Crystal; Symmetry; Functional; Net moment [μB per atom]
orthorhombic Ce2AcUS8; No. 47; r2SCAN; 0.00
Cr2MnIr9; P-1; r2SCAN; 0.00
orthorhombic Fe3Pd4Pt; No. 51; r2SCAN; 1.41
Cs4Ag3F10; I4/mmm; r2SCAN; 0.06
hexagonal CePdAs; No. 194; r2SCAN; 0.34
tetragonal LuMn2Ge2; No. 139; r2SCAN; 0.00
orthorhombic Cs2Mn3Se4; No. 72; r2SCAN+rVV10; 0.00
monoclinic Bi2CrSe4Cl; No. 12; r2SCAN+rVV10; 0.00
rhombohedral Mn3Ti3S8; No. 166; r2SCAN; 0.21
ZrCrB2; Amm2; r2SCAN; 0.00
LiNiAsO4; Imma; r2SCAN+U; 0.00
hexagonal Eu5Zr3S12; No. 189; r2SCAN; 1.65
monoclinic NaNpP2O7; No. 5; r2SCAN+U; 0.36
monoclinic C6H12CaCoO12; No. 15; r2SCAN+U+rVV10; 0.00
rhombohedral MgMnSe2; No. 160; r2SCAN+rVV10; 0.00
monoclinic Sc3MnGa3; No. 12; r2SCAN; 0.41
trigonal ZnNi2Se3; No. 164; r2SCAN; 0.00
orthorhombic Ti3CoN; No. 63; r2SCAN; 0.00
monoclinic K2CeAcO4; No. 10; r2SCAN+U; 0.00
hexagonal YCoP; No. 194; r2SCAN; 0.00
ScZr2Zn2; P4/mbm; r2SCAN; 0.00
CrIr4; I4/m; r2SCAN; 0.00
triclinic C16H22CuN4O10; No. 2; r2SCAN+rVV10; 0.02
UMo13P9; P-6m2; r2SCAN; 0.08